Computed values

Compound  Case  Theory  Remark  Result
vacuum-separated ZrO<sub>2</sub> (100) slab containing 6 cation planes and constructed from the non-centrosymmetric orthorhombic structure (space group Pca2_1)  polar axis c, 1×2 cell, bare, doped with 1 Be for Zr and 1 O vacancy per 51 Å² cell, dopants in the outermost cation layer  one-shot HSE06 on r2SCAN+rVV10 orbitals and geometries  not checked against measurements  solution energy per Be, taking up wurtzite BeO and giving off monoclinic ZrO<sub>2</sub> 0.331 eV per Be
vacuum-separated Hf<sub>0.5</sub>Zr<sub>0.5</sub>O<sub>2</sub> (100) slab containing 6 cation planes and constructed from the non-centrosymmetric orthorhombic structure (space group Pca2_1)  polar axis c, Hf and Zr in alternate planes, 1×2 cell, bare, doped with 1 Be for Hf and 1 O vacancy per 51 Å² cell, dopants in the middle layers  LDA on r2SCAN+rVV10 geometries  not checked against measurements; the doped film is only metastable; includes a rearrangement of a face  solution energy per Be, taking up wurtzite BeO and giving off monoclinic HfO<sub>2</sub> 3.091 eV per Be